Simulation summary

Formula & Symmetry & Functional & Net moment [μB per atom] \\
\hline
ScCsTe3 & P21/c & r²SCAN & 0.00 \\
ordered Rb0.5K0.5Sn2 & F-43m & r²SCAN & 0.00 \\
As8O11 & P1 & HSE & 0.00 \\
YTlP2Se6 & P21 & r2SCAN+rVV10 & 0.00 \\